monoclinic IGZO (InGaZnO₄) (No. 10), complex formed by an O self-interstitial and a W substitutional on In, with an ordered cation distribution, In sublattice site surrounded by 6 O at 2.19 Å on average, net spin moment 1 μB when the charge is +2 and 0 μB when it is +1, in a metastable geometry when it is +1 | HSE (remark: one charge is never the lowest (negative U)) | (+/2+) defect level above the top of the valence band 1.11 eV | (+/2+) defect level below the bottom of the conduction band 1.91 eV
platinum adatom on free-standing single-layer 1T-SnSe₂ | dielectric-dependent range-separated hybrid r2SCAN (remark: the adatom has sunk in, nearly as a split interstitial; such values missed their lab check) | (+/2+) defect level above the top of the valence band 0.56 eV | (+/2+) defect level below the bottom of the conduction band 1.80 eV | position of the +2/+1 defect transition level relative to E_vac -6.48 eV | (0/+) defect level above the top of the valence band 1.02 eV | (0/+) defect level below the bottom of the conduction band 1.34 eV | position of the +1/0 defect transition level relative to E_vac -6.03 eV
ZrSiO4 (I41/amd), La on Zr's site | DD-RSH-CAM (remark: less sure for a partly filled d or f shell; a lower state may be missing; this method missed its lab check) | (-/+) defect level above the top of the valence band 1.46 eV | (-/+) defect level below the bottom of the conduction band 6.54 eV
rhombohedral lanthanum aluminate (No. 167), Cl at an interstitial site | HSE (remark: a lower state may be missing; not converged with the cell's size; r2SCAN misplaces the host's 4f levels; the host's gap may be too narrow; the guest may have taken a host atom's site; this method missed its lab check) | (-/+) defect level above the top of the valence band 3.13 eV | (-/+) defect level below the bottom of the conduction band 2.35 eV
zinc-blende GaP (F-43m), S on P's site next to a vacancy of Ga, in its lowest form at each charge | DD-r2SCAN (remark: not checked against measurements) | (2-/-) defect level above the top of the valence band 0.90 eV | dε(-1/-2)/dP, referenced to the VBM -11 meV/GPa | pressure derivative of the (-1/-2) level depth below the conduction-band minimum -7 meV/GPa
HZO (HfZrO₄) (No. 2), Rh substitutional on Zr, chemically ordered alloy | r2SCAN with HSE06 band edges (remark: less sure for a partly filled d or f shell; a charge may not be stable; an unsure finite-size correction; the carriers may be the host's own; the host's gap may be too narrow) | (5-/3-) defect level above the top of the valence band 5.17 eV | (5-/3-) defect level below the bottom of the conduction band 0.21 eV
Si2N2O (Cmc21), B on Si's site next to a vacancy of O, in its lowest form at each charge | HSE (remark: not checked against measurements) | (0/+) defect level above the top of the valence band 2.82 eV | dε(+1/0)/dP, referenced to the VBM -3 meV/GPa | pressure derivative of the (+1/0) level depth below the conduction-band minimum 61 meV/GPa
Ni_W–V_S complex in free-standing monolayer 2H-WS₂ | rev-vdW-DF2 (remark: such values missed their lab check) | (2-/-) defect level above the top of the valence band 2.58 eV | (2-/-) defect level below the bottom of the conduction band -0.71 eV | position of the -1/-2 defect transition level relative to E_vac -3.35 eV
hafnon (hafnium silicate), Fe at an interstitial site | r2SCAN with HSE06 band edges (remark: a lower state may be missing; less sure for a partly filled d or f shell; an unsure finite-size correction; the host's gap may be too narrow) | (2+/3+) defect level above the top of the valence band 1.72 eV | (2+/3+) defect level below the bottom of the conduction band 5.52 eV
Zn2SnO4 (P4122), K on Sn's site | r2SCAN with HSE06 band edges + a polaron self-interaction correction (remark: an unsure finite-size correction; the host's gap may be too narrow; the carriers probably lie mostly on the host's atoms) | (3-/2-) defect level above the top of the valence band 2.27 eV | (3-/2-) defect level below the bottom of the conduction band 1.00 eV
2H-MoSe2 (P63/mmc), I on Se's site | DD-RSH-CAM (remark: not converged with the cell's size; a charge may not be stable; this method missed its lab check) | (-/0) defect level above the top of the valence band 1.30 eV | (-/0) defect level below the bottom of the conduction band 0.08 eV
wurtzite gallium nitride (No. 186), complex formed by a Zn substitutional on Ga and an As substitutional on N, lowest-energy configuration for each charge state | HSE (remark: not checked against measurements) | (-/0) defect level above the top of the valence band 1.51 eV | dε(0/-1)/dP, referenced to the VBM 7 meV/GPa | pressure derivative of the (0/-1) level depth below the conduction-band minimum 31 meV/GPa